r2SCAN predicts that Sn₂NiBaGe (I4mm) has a mean atoms-in-molecules (AIM) charge on Ba of 1.21 e, a mean atoms-in-molecules (AIM) charge on Ni of -0.50 e, a mean atoms-in-molecules (AIM) charge on Sn of -0.06 e and a mean atoms-in-molecules (AIM) charge on Ge of -0.58 e.